C on O's site near the interface of amorphous SiO2 on amorphous InGaZnO4, 6.7 Å into the amorphous InGaZnO4 from interface 2 / TASK (remark: one site in one model; the glass itself may hold the carrier; includes a wider rearrangement of the stack; an unsure charge correction; its depth differs with its charge; the same calculation in HSE06 missed its lab check) / transition level above valence band of amorphous InGaZnO4 (+6/+4): 1.72 eV
C on O's site with added F near the interface of amorphous HfO2 on amorphous InGaZnO4, 6.1 Å into the amorphous InGaZnO4 from interface 1 / DFT-r2SCAN (remark: one site in one model; one charge is only metastable; includes a wider rearrangement of the stack; an unsure charge correction; the same calculation in HSE06 missed its lab check) / transition level above valence band of amorphous InGaZnO4 (+5/+4): 6.07 eV / transition level above valence band of amorphous InGaZnO4 (+5/+3): 3.06 eV
substitutional nitrogen (N_O) with additional fluorine near the a-Al2O3/a-InGaZnO4 heterointerface, distance from interface 1 into the amorphous InGaZnO4: 6.5 Å / TASK (remark: one site in one model; the glass itself may hold the carrier; includes a wider rearrangement of the stack; the same calculation in HSE06 missed its lab check) / transition level above valence band of amorphous InGaZnO4 (+2/+1): 1.88 eV